Computed values

LiMgAl6 (space group Fm-3m) was studied in PBEsol, where its volume equals 16.8 Å³ per atom.

Within PBEsol, BiRh3Sn2 (space group P-62m) is found to have a phonon-limited resistivity at 300 K of 16.8 μΩ cm.

Within r2SCAN, S2Sc2Se (space group Immm) is found to have a shear modulus of 38 GPa and a Young's modulus of 94 GPa.

Within r2SCAN, KBaTiNbO6 (space group Pmn21) is found to have a density of 5.28 g/cm³ and a cohesive energy of 6.20 eV/atom.

Within strained cells' stresses (r²SCAN+rVV10), Bi2CaHg2Na2Sr (space group I-42d) (temperature: 300, bands: hse06, carriers: holes, doping: 19) is found to have a longitudinal modulus, as AMSET was given it of 59 GPa.

CuO (space group Pbcm) was studied in r²SCAN+U with independent particles and r²SCAN+U's gap, at long wavelengths, where its long-wave birefringence by independent particles equals 0.596 and its long-wave refractive index by independent particles equals 2.70. As measured, CuO (C2/c) has a refractive index of 2.54 (long-wavelength limit, n infinity). As measured, CuO (tenorite, C2/c) has a size of the birefringence of 0.54 (single crystal).

ilmenite CdO3Sn (space group R-3) (wavelength: 355, thickness: 2000, diameter: 80, bias: 5, gap: HSE06, bands: semilocal) was studied in a photodiode's simulation (drift-diffusion, with HSE06's gap and AMSET on r²SCAN's bands), where its photodiode bandwidth equals 2.76 GHz, its quantum efficiency at 355 nm equals 94 %, its bandwidth-efficiency product equals 2.60 GHz and its saturation current density equals 357.5 A/cm².

Within optB86b-vdW, TcF4 (space group I4/mmm) is found to have a formation energy of -2.07 eV per atom.